First-principles data

Crystal & Symmetry & Method & net magnetization [μB per atom] \\
\hline
rhombohedral RbAcS$_{2}$ & R-3m, #166 & r2SCAN & 0.00 \\